r2SCAN+rVV10 run on La₂NpTe₆Tl₃ (C2/m) finished: normalized first moment of the occupied Te 5p projected density of states about the VBM = -2.13 eV
r2SCAN meta-GGA run on CuGa5S8 (C2) finished: normalized first moment of the occupied S 3p projected density of states about the VBM = -3.59 eV
r2SCAN+rVV10 run on RbS₃U (Pm-3m) finished: normalized first moment of the occupied S 3p projected density of states about the VBM = -2.05 eV
r2SCAN+rVV10 run on BrHTl (Immm) finished: normalized first moment of the occupied Br 4p projected density of states about the VBM = -1.66 eV